formula & symmetry & functional & a-axis length [Å] & b-axis lattice constant [Å] & lattice constant c [Å] \\
\hline
EuCdGeS4 & Ama2, #40 & revPBE & 10.506 & 10.417 & 6.559 \\